At the DFT-r2SCAN level, MgBeSiO4 (space group Cmcm) (temperature: 300) shows a largest principal value of the r2SCAN BTE lattice thermal conductivity tensor at 300 K of 49.35 W/mK, a κ$_L$ (avg., isotopically pure, 300 K, r2SCAN-BTE) of 32.82 W/mK, a four-phonon scattering fraction for heat-carrying modes at 300 K from the Boltzmann transport equation with r2SCAN of 4.0 %, a r2SCAN BTE mean free path Λ$_{50}$ at 50% thermal conductivity accumulation at 300 K of 52.5 nm, a lattice thermal conductivity κ$_a$ at 300 K from r2SCAN BTE calculations of 25.95 W/mK and a κ$_{lat}$,b (300 K, BTE, r2SCAN) of 20.92 W/mK.
At the DFT-r2SCAN level, orthorhombic RbSnBi (space group No. 20) shows an average volume per atom of 40 Å^3/atom.
At the r2SCAN+rVV10 level, monoclinic Zn$_4$Al$_4$Sb$_3$AsTe$_4$ (space group No. 6) shows a bulk modulus B$_0$ of 56 GPa.
At the DFT-r2SCAN level, monoclinic CoNiP$_6$ (space group No. 12) shows a bulk modulus B$_0$ of 142 GPa.
According to phonons alone in r2SCAN, at 300 K, MoH2 (space group Fm-3m) has a mean free path of conduction electrons at 300 K with the r2SCAN meta-GGA of 2.8 nm.
According to r2SCAN with the coupling to phonons, Mo5Ge2As2 (space group C2/m) has a r2SCAN Sommerfeld coefficient of 8.81 mJ/(mol K²).
At the DFT-r2SCAN level, orthorhombic BaLaGa$_3$O$_7$ (space group No. 35) shows a bulk modulus B$_0$ of 105 GPa.
At the r2SCAN+DMFT at 600 K with a fixed double counting, paramagnetic, with an assumed rate for phonons level, ScCo2Sn (space group Fm-3m) (double counting: fixed, bands: r2scan, kelvin: 600) (remark: with mostly assumed scattering) shows a DMFT-calculated specific electrical resistance at 600 K of 121 μΩ cm.
At the DFT-HSE06 level, orthorhombic KTmMo$_2$O$_8$ (space group No. 60) (remark: 4f levels left out) shows a calculated E$_g$ (direct) of 5.14 eV.
At the DFT-r2SCAN level, La3Ga3Cr2O12 (space group Ia-3d) shows a volumetric mass density of 6.04 g/cm³, an E$_{hull}$ (compound itself excluded from the hull) of 12 meV/atom and a cohesive energy E$_c$ of 5.91 eV per atom.
According to PBE0, LuCdF5 (space group R-3) has an average volume per atom of 13 Å^3/atom.
At the DFT-r2SCAN level, tetragonal ScHf$_7$Os$_8$ (space group No. 123) shows a bulk modulus B$_0$ of 228 GPa.
According to r2SCAN+rVV10, orthorhombic Gd$_2$CoIrB$_4$ (space group No. 31) has a modulus of rigidity (G) of 114 GPa and an E of 280 GPa.
At the DFT-r2SCAN level, tetragonal Cr$_5$Ge$_3$ (space group No. 140) shows an average volume per atom of 15 Å^3/atom.
At the r2SCAN+rVV10 level, a (02$\bar{2}$1)-oriented surface of rhombohedral AgTe$_3$ (space group No. 166) shows a surface formation energy of 0.3 J m-2.
According to r2SCAN+rVV10, tetragonal W$_2$Ga$_5$ (space group No. 127) has an average volume per atom of 16 Å^3/atom.
At the DFT-r2SCAN level, half-Heusler MgPtSb (space group No. 216) shows a ΔE$_f$ of -0.8 eV per atom.
At the DFT-r2SCAN level, rhombohedral CdGa$_4$As$_4$S (space group No. 160) shows a modulus of rigidity (G) of 40 GPa and an E of 100 GPa.
According to isotropic Eliashberg theory in r2SCAN, D03 LaMg$_3$ has an isotropic Eliashberg T$_c$ (r2SCAN) of 0.0 K.
According to rev-vdW-DF2, orthorhombic PtO$_2$ (space group No. 64) has a net spin moment of 0.0 μB/atom.
At the HSE06+D3 level, orthorhombic AuAlSnTe$_4$ (space group No. 74) shows a net spin moment of 0.0 μB/atom.
At the Boltzmann equation in PET-MAD, on a structure that the potential relaxed and DFT didn't level, tetragonal MgGa$_2$GeP$_4$ (space group No. 121) (temperature: 300) shows a MLIP-BTE fraction of phonon thermal conductivity arising from intermode tunneling at 300 K of 0.39 %, a relative weight of the four-phonon channel in the scattering of phonons that carry heat, from MLIP-based Boltzmann transport at 300 K of 7.6 %, a Λ at κ$_{cum}$/κ$_L$ = 0.5 (MLP-based phonon BTE, 300 K) of 353.0 nm, an aa component of the lattice thermal conductivity tensor at 300 K (phonon Boltzmann equation, ML interatomic potential) of 30.69 W/mK, a lattice thermal conductivity along the b axis at 300 K from the Boltzmann transport equation with a machine-learning potential of 30.69 W/mK and a phonon thermal conductivity along the c axis at 300 K from the BTE with an ML potential of 29.79 W/mK.
According to r2SCAN+rVV10, monoclinic SrPdH$_4$ (space group No. 15) has a net spin moment of 0.0 μB/atom.
At the DFT-r2SCAN level, AlIr2O6 (space group P42/mnm) shows a ΔE$_f$ of -1.6 eV per atom.